La3Pt4Zn2Cd2 (space group Imm2) was studied in DFT-r2SCAN, where its mean distance from Cd to its 10 nearest neighbours equals 3.050 Å.